Q: What does optB88-vdW//r2SCAN+rVV10 give for H2 adsorbed on bare Cu(110) surface (1.08 nm² cell) (remark: not checked against measurements)?
A: The molecular E<sub>ads</sub>, negative for exothermic adsorption is 0.02 eV.

Task: estimate the ωB97M-V//r2SCAN+rVV10 result for MoO2Cl2 adsorbed on a full inhibitor layer of (3-aminopropyl)triethoxysilane (bound by APTES + H* → SiC7H18NO2* + C2H6O; 1.4 per nm²), less one molecule per cell, on a-SiO<sub>2</sub> with an OH site density of 4.1 sites/nm² (1.45 nm² cell) (remark: not checked against measurements; one patch of a glass that a learned potential made; the slab has a lower form).
Answer: molecular E<sub>ads</sub>, negative for exothermic adsorption -1.29 eV

Q: What does RPBE//r2SCAN+rVV10 give for H2O adsorbed on a full inhibitor layer of bis(dimethylamino)dimethylsilane (bound by SiMe2(NMe2)2 → SiC4H12N* + C2H6N*; 1.3 per nm²) on bare W(110) (1.48 nm² cell) (remark: r2SCAN+rVV10 missed its lab check on layers' densities and losses)?
A: The molecular E<sub>ads</sub>, negative for exothermic adsorption is 0.50 eV.

Q: What does rev-vdW-DF2//r2SCAN+rVV10 give for HfCl4 adsorbed on Cu2O(100) with 5.6 bridging OH per nm² (a model of copper's native oxide) (1.43 nm² cell) (remark: not checked against measurements)?
A: The molecular E<sub>ads</sub>, negative for exothermic adsorption is -1.35 eV.